DFT results

When the surface reaction C₂H₅(a) → CH₃CH(a) + H(a) on the Si termination of hexagonal MoSi₂(101̄1) is calculated with optB88-vdW//rev-vdW-DF2 (remark: not checked against measurements), the ΔE of reaction with adsorbates at infinite separation is -0.05 eV.